DFT results

ZrNi6Ge6 in P-31m, neutral missing Ge atom (site 2 of 3), relative to the pure elements, supercell of 39 atoms
functional: DFT (PBEsol)
formation energy: 1.88 eV

InB4Sb5 in Cm, neutral missing Sb atom (next to 2 B), 30 atoms per supercell
functional: DFT-LDA
density of states within about 0.4 eV of the Fermi level: 0.141 states/eV per atom

C15 YbNi2, neutral missing Yb atom, 24 atoms per supercell
functional: DFT-LDA
remark: 4f moments left out
net spin moment of the cell: 0.002 μB
largest spin moment on one atom: 0.000 μB

lutetium niobate (LuNbO4) in C2/m, (110) face, d_slab = 11.3 Å
functional: r2SCAN meta-GGA
ionization potential: 6.88 eV